| Compound | System | Functional | Remark | Nuclear quadrupole coupling constant C_Q of ⁷¹Ga [MHz] |
|---|---|---|---|---|
| amorphous form of InGaZnO4 | Ga atom (bonded to 5 O; to 4 O without the defect; 3.28 Å from the defect) at an O vacancy (charge +2; the missing O was bonded to 2 Ga and 1 Zn; nearest metals Zn at 1.6 Å, Ga at 2.3 Å, Ga at 2.3 Å, Ga at 2.6 Å and Ga at 3.2 Å) | HSE06 on r2SCAN geometries | such values missed their lab check; a learned potential made the glass | -12.2 |